intermetallic RuCo$_6$Ni (P4/mmm, #123) | PBEsol | C$_{13}$ 186.5 GPa | C$_{33}$ 355.3 GPa | C$_{44}$ 186.3 GPa | highest spin magnetic moment among all atomic sites 1.639 μ_B | ν (Hill average) 0.265 | longitudinal sound velocity v$_l$ (polycrystalline) 6.532 km/s